[GGA-PBE] LiHSe (P6_3/m): formation energy per atom = -0.63 eV/atom